compound & space group & system & functional & specific surface energy [J m-2] \\
\hline
orthorhombic CoFeB & No. 69 & (100) face & r²SCAN & 2.73 \\
monoclinic In2Si2O7 & No. 12 & (20-1) face & r²SCAN & 1.25 \\
tetragonal Pt2Rh4Ce2B & No. 139 & (100) face & r²SCAN & 1.80 \\
hexagonal AlPtTi & No. 194 & (11-24) face & r²SCAN & 1.79 \\